Computed values

| Compound | Symmetry | Case | Method | Remark | Specific surface energy [J m⁻²] |
|---|---|---|---|---|---|
| monoclinic ferrous nitrate | C2/c, monoclinic | (1 0 0) surface | r2SCAN+U+rVV10 | - | 0.28 |
| orthorhombic RhPd₄Ga₂Ge | Pbam, orthorhombic | (1 2 0) surface | r2SCAN+rVV10 | - | 1.62 |
| monoclinic BaSrC₃ | P2₁/m, monoclinic | (1 1 -1) surface | r2SCAN+rVV10 | - | 0.76 |
| monoclinic LiBa₄Ta₃N₈ | P2₁/c, monoclinic | (0 1 0) surface | r2SCAN | may be polar | 1.00 |